First-principles data

Sr2CoB2O6 (C2/m) by PET-OMat-S (machine-learned potential) -> K_0 92 GPa
InRu4Nb3 (R-3m, No. 166), ε_biax = +1.5% in the (0001) plane by HSE12s -> cell volume per atom 16 A^3/atom
ordered TiSe1.5Te0.5 (P-6m2, No. 187) by HSE06+D3(BJ) -> computed E_gap 0.0 eV
Ru3TiBa4O12 (R-3m, No. 166), at p = 5 GPa by PBEsol (remark: doubtful) -> cell volume per atom 13 A^3/atom
InWCa2O6 (Fm-3m, No. 225), at p = 8 GPa by r²SCAN -> unit-cell parameter a 7.954 angstrom, D_calc 6.266 g cm⁻³, mean NN distance 2.114 angstrom, shortest O nearest-neighbour distance 1.923 angstrom, distance from O to its farthest first-shell neighbor 2.054 angstrom, volume change -4.119 %
CdMg2ZnTe4 (Pmm2) by PBEsol (remark: without LO-TO splitting) -> top zone-centre optical mode 265 1/cm
Ni2Rh4WTa (Amm2, No. 38) by PBEsol -> near-Fermi-level density of states (DOS, window half-width ≈ 0.4 eV) 0.635 states/eV per atom
In7P4Sb3 (R3m, No. 160) by r²SCAN -> computed E_gap 0.0 eV
Ti2SrEuO6 (I-42m, No. 121) by PBEsol+SOC -> net magnetization 0.7 μB per atom
Al2ZnTe4 (P-42m, No. 111) by PET-OMAD-S (machine-learned potential) -> G_VRH 20.51 GPa, aggregate Young's modulus Y (VRH) 51.71 GPa, single-crystal elastic constant C11 53.62 GPa, single-crystal elastic constant C12 31.32 GPa, single-crystal elastic constant C13 25.41 GPa, single-crystal elastic constant C33 52.74 GPa
Co4RhAl5 (P4/mmm) by MS-B86bl (remark: doubtful: it includes the strain energy of another functional's geometry) -> formation energy -0.7 eV per atom
hexagonal MoTe2, (11-20) in-plane biaxial strain of +1.5%, no out-of-plane cell relaxation by r2SCAN+rVV10 -> hole effective mass m_h* harmonically averaged over directions 1.349 m0, ΔE vs. the undeformed cell 3.308 meV per atom, average in-plane stress (tensile positive) 1.321 GPa
Pd2Co3Ni2 (R3m), -2% biaxial strain in the (11-20) plane by r²SCAN -> near-Fermi-level density of states (DOS, window half-width ≈ 0.2 eV) 1.032 states/eV per atom, spin polarization near E_F -73.80 %, largest on-site spin moment 2.039 μ_B
AgSbS2 (Pnma, No. 62) by MACE-MPA-0+D3(BJ) (machine-learned potential) (remark: without LO-TO splitting) -> top zone-centre optical mode 321 1/cm
Ag5MgP (P4/mmm, No. 123) by LAK -> near-Fermi-level density of states (DOS, window half-width ≈ 0.2 eV) 0.295 states/eV per atom
Pd7V (Fm-3m, No. 225) by HISS -> net magnetization 0.2 μB per atom